Calculated properties

When KGd(SeO4)2 (P-3m1, #164) is calculated with DFT-r2SCAN, the effective mass of electrons in the (001) plane is 0.60 m_e and the electron effective mass along c is 1.1 m_e.
We ran DFT-r2SCAN on RhPtAgIn (F-43m, #216) and found that its average volume per atom is 16.3 A^3/atom.
We ran DFT-r2SCAN on Ti3CrMn4 (P4/mmm, #123) and found that its mean ε2 over 800–2500 nm (interband only, no Drude term) is 37.
When BaAl2(P2O7)2 (P-1, #2) is calculated with r2SCAN shifted to the HSE06 gap, the principal refractive index at 589 nm (axis inclined 39° to c) is 1.59, the principal refractive index at 589 nm (30° from b) is 1.61 and the real part of the refractive index at 589 nm with the electric field 60° off the a axis is 1.61.
When C12H10N4O2 (C2/c, #15) is calculated with r2SCAN+rVV10 shifted to the HSE06 gap, the direct-transition absorption onset at α = 1 × 10⁴ cm⁻¹ is 4.72 eV, the theoretical absorption onset energy minus bandgap is 0.07 eV, the direct-transition absorption onset at α = 10 × 10⁴ cm⁻¹ is 4.89 eV, the optical absorption coefficient for vertical transitions at a wavelength of 589 nm is 0.00 per μm and the limiting efficiency of a 0.5-micrometre-thick solar cell based on the direct absorption spectrum is 0.0 %.
When Na3TlCl6 (P-31c) is calculated with r2SCAN+rVV10, the ΔHf is -1.67 eV/atom.
When MgAg8Ga6 (R-3, #148) is calculated with DFT-r2SCAN, the absorptive part of the interband relative permittivity at 3 eV is 7.4 and the absorptive part of the interband relative permittivity at 5 eV is 3.4.
When Fr2NaBi (P63/mmc, #194) is calculated with r2SCAN+rVV10, the ΔHf is -0.47 eV/atom.